First-principles data

PET-OMat-S (machine-learned potential) gives CuAu-ordered Ga2AsP in P-4m2 a volume of 22.3 A^3/atom.